Au₂GeSe₄Zn (Pmn2₁, No. 31) / HSE06 / density 6.809 g/cm³ / mean distance to the nearest neighbour 2.410 Å / lattice constant a 7.894 Å / lattice constant b 7.739 Å / lattice constant c 6.770 Å / mean distance from the Au site to its 4 nearest neighbours 2.664 Å
ordered HgS₀.₂₅Te₀.₇₅ (P3m1, No. 156) / GAM / bulk modulus 29 GPa
La2Ni4Sb2CN (C2/m) / HSE06 / volume 16.4 Å³/atom
Co₂Ge₂Pd (P4/mbm, No. 127) / MACE-MPA-0 (machine-learned potential) / elastic constant C44 40.59 GPa / Poisson's ratio (Hill average) 0.353 / longitudinal speed of sound in a polycrystal 4.818 km/s / transverse speed of sound in a polycrystal 2.295 km/s / elastic Debye temperature 328.6 K